Calculated properties

Within r2SCAN, amorphous SiO$_{2}$/largely crystalline HfO$_{2}$ with a mixed oxide layer of 50% Gd and 50% Yb (remark: a learned potential made the glass) is found to have a change in threshold voltage of -0.424 V, a change in thickness on adding the layer of 2.588 angstrom and a formation energy per cation from the crystalline oxide of 0.010 eV. amorphous SiO2/largely crystalline HfO2 with an oxide layer of 75% Mo and 25% Pb was studied in r2SCAN (remark: a learned potential made the glass), where its change in threshold voltage equals -0.467 V, its change in thickness on adding the layer equals 4.177 angstrom and its formation energy per cation from the crystalline oxide equals -0.409 eV. amorphous SiO$_{2}$/largely crystalline HfO$_{2}$ with a mixed oxide layer of 75% Zr and 25% Ce was studied in r2SCAN (remark: a learned potential made the glass), where its change in threshold voltage equals -0.289 V, its change in thickness on adding the layer equals 2.741 angstrom and its formation energy per cation from the crystalline oxide equals 0.394 eV. Within r2SCAN, amorphous SiO$_{2}$/largely crystalline HfO$_{2}$ with a mixed oxide layer of 75% Lu and 25% Ba (remark: a learned potential made the glass) is found to have a change in threshold voltage of -0.548 V, a change in thickness on adding the layer of 2.618 angstrom and a formation energy per cation from the crystalline oxide of -0.322 eV. amorphous SiO$_{2}$/largely crystalline HfO$_{2}$ with a mixed oxide layer of 75% Pa and 25% In was studied in r2SCAN (remark: a learned potential made the glass), where its change in threshold voltage equals -0.176 V, its change in thickness on adding the layer equals 3.110 angstrom and its formation energy per cation from the crystalline oxide equals 0.290 eV. amorphous SiO$_{2}$/largely crystalline HfO$_{2}$ with a mixed oxide layer of 50% Ba and 50% Bi was studied in r2SCAN (remark: a learned potential made the glass), where its change in threshold voltage equals -1.156 V, its change in thickness on adding the layer equals 3.132 angstrom and its formation energy per cation from the crystalline oxide equals -0.973 eV. amorphous SiO$_{2}$/largely crystalline HfO$_{2}$ with a mixed oxide layer of 75% Ba and 25% W was studied in r2SCAN (remark: a learned potential made the glass), where its change in threshold voltage equals -1.109 V, its change in thickness on adding the layer equals 3.431 angstrom and its formation energy per cation from the crystalline oxide equals -1.374 eV. amorphous SiO$_{2}$/largely crystalline HfO$_{2}$ with a mixed oxide layer of 50% Hg and 50% Mo was studied in r2SCAN (remark: a learned potential made the glass), where its change in threshold voltage equals -0.669 V, its change in thickness on adding the layer equals 3.574 angstrom and its formation energy per cation from the crystalline oxide equals -0.182 eV. amorphous SiO$_{2}$/largely crystalline HfO$_{2}$ with an oxide layer of 3.6×10¹⁴ cations/cm², of which 50% are Ta and 50% are Y was studied in r2SCAN (remark: a learned potential made the glass; this method failed its lab check), where its change in threshold voltage equals -0.130 V, its change in thickness on adding the layer equals 1.504 angstrom and its formation energy per cation from the crystalline oxide equals 0.064 eV. amorphous SiO$_{2}$/largely crystalline HfO$_{2}$ with a mixed oxide layer of 75% Sr and 25% Ga was studied in r2SCAN (remark: a learned potential made the glass), where its change in threshold voltage equals -0.777 V, its change in thickness on adding the layer equals 2.360 angstrom and its formation energy per cation from the crystalline oxide equals -0.849 eV. amorphous SiO$_{2}$/largely crystalline HfO$_{2}$ with an oxide layer of 10.9×10¹⁴ cations/cm², of which 50% are W and 50% are Zr was studied in r2SCAN (remark: a learned potential made the glass; this method failed its lab check), where its change in threshold voltage equals -0.160 V, its change in thickness on adding the layer equals 5.216 angstrom and its formation energy per cation from the crystalline oxide equals 0.309 eV. Within r2SCAN, amorphous SiO$_{2}$/predominantly crystalline HfO$_{2}$ with an oxide layer of praseodymium at 3.6×10¹⁴ cations/cm² (remark: a learned potential made the glass; this method failed its lab check) is found to have a change in threshold voltage of -0.309 V, a change in thickness on adding the layer of 1.392 angstrom and a formation energy per cation from the crystalline oxide of -0.691 eV. Within r2SCAN, amorphous SiO$_{2}$/largely crystalline HfO$_{2}$ with a mixed oxide layer of 75% In and 25% Ta (remark: a learned potential made the glass) is found to have a change in threshold voltage of -0.159 V, a change in thickness on adding the layer of 2.647 angstrom and a formation energy per cation from the crystalline oxide of 0.359 eV. amorphous SiO$_{2}$/largely crystalline HfO$_{2}$ with a mixed oxide layer of 75% Ta and 25% Lu was studied in r2SCAN (remark: a learned potential made the glass), where its change in threshold voltage equals 0.035 V, its change in thickness on adding the layer equals 3.111 angstrom and its formation energy per cation from the crystalline oxide equals 0.155 eV. Within r2SCAN, amorphous SiO2/largely crystalline HfO2 with an oxide layer of 50% Gd and 50% Ho (remark: a learned potential made the glass) is found to have a change in threshold voltage of -0.358 V, a change in thickness on adding the layer of 2.576 angstrom and a formation energy per cation from the crystalline oxide of -0.054 eV. amorphous SiO$_{2}$/largely crystalline HfO$_{2}$ with a mixed oxide layer of 75% Ga and 25% Be was studied in r2SCAN (remark: a learned potential made the glass), where its change in threshold voltage equals 0.163 V, its change in thickness on adding the layer equals 1.858 angstrom and its formation energy per cation from the crystalline oxide equals 0.379 eV. Within r2SCAN, amorphous SiO2/largely crystalline HfO2 with an oxide layer of 75% Ho and 25% Ce (remark: a learned potential made the glass) is found to have a change in threshold voltage of -0.411 V, a change in thickness on adding the layer of 2.607 angstrom and a formation energy per cation from the crystalline oxide of 0.070 eV. Within r2SCAN, amorphous SiO$_{2}$/largely crystalline HfO$_{2}$ with a mixed oxide layer of 75% Al and 25% Ac (remark: a learned potential made the glass) is found to have a change in threshold voltage of -0.082 V, a change in thickness on adding the layer of 2.265 angstrom and a formation energy per cation from the crystalline oxide of 0.017 eV. Within r2SCAN, amorphous SiO$_{2}$/largely crystalline HfO$_{2}$ with a mixed oxide layer of 75% Th and 25% Al (remark: a learned potential made the glass) is found to have a change in threshold voltage of -0.252 V, a change in thickness on adding the layer of 2.857 angstrom and a formation energy per cation from the crystalline oxide of 0.525 eV. Within r2SCAN, amorphous SiO$_{2}$/largely crystalline HfO$_{2}$ with a mixed oxide layer of 75% Ba and 25% Ge (remark: a learned potential made the glass) is found to have a change in threshold voltage of -1.152 V, a change in thickness on adding the layer of 3.012 angstrom and a formation energy per cation from the crystalline oxide of -1.242 eV.